Simulation summary

amorphous InGaZnO4 of low density (4.75 g/cm³), O atom (neighbours Ga at 1.85 Å (which has 4 O), Zn at 1.99 Å (4 O), In at 2.04 Å (5 O)), defect-free, quenched sample 6, 1 eV broadening, energy scale calibrated to ZnO's measured peak
functional: LAK with a full core hole on r2SCAN geometries
remark: not checked against measurements; a learned potential made the glass
O K-edge XAS peak cross-section (1st of 4 peaks): 1.04 Mb
O K-edge absorption cross section at the 2nd of 4 peaks: 0.72 Mb
O K-edge absorption cross section at the 3rd of 4 peaks: 0.39 Mb
O K-edge absorption cross section at the 4th of 4 peaks: 0.41 Mb